DFT (PBEsol) gives interstitial H in HfO2 (Pca21) (in the lowest form on its migration path) (remark: a rival form or path lies close; not checked against measurements) a relaxation volume (charge +1, Fermi level at the valence band top) of 1.4 Å³ and a relaxation volume (charge +1, Fermi level at the conduction band bottom) of 3.2 Å³.

r²SCAN ΔSCF on r²SCAN+rVV10 geometries gives a C atom (bonded to 2 H and 2 C; one of 2 alike) of intact adsorbed BuNH2 on Cu(111) (clean surface) (coverage 1.14 per nm²) (remark: not checked against measurements) an initial-state part of the C 1s shift (relative to C bonded to 2 H and 2 C in gaseous BuNH2, 1.52 and 1.52 Å from its heavy neighbours, after adding the adsorbate-free surface's work function) of 1.15 eV.

r²SCAN on r²SCAN+rVV10 geometries predicts that the reaction Si-N + HF → Si-F + H-N of one molecule with one Si-N bond in amorphous Si4O5N2 (at one 1.73 Å bond picked as typical, with the attacked Si bonded to 2 O and 2 N, and the leaving N to 3 Si at angles of 107° and 129° to the bond) (remark: barely checked against measurements; a learned potential made the glass; probably about 0.2 eV too low, to judge by coupled cluster on molecules; the attacked bond doesn't fully break) has a transition-state energy (relative to the free gas and the empty glass) of 1.02 eV and an activation barrier (from the molecule's lowest state beside the bond) of 1.33 eV.

rev-vdW-DF2 with HSE06 band edges gives beryllium on the boron site (Be_B) in c-BP (with the pure elements as reservoirs) (remark: not checked against measurements) a formation energy with Fermi level in mid gap of 0.82 eV and a most stable charge with Fermi level in mid gap of -1 e.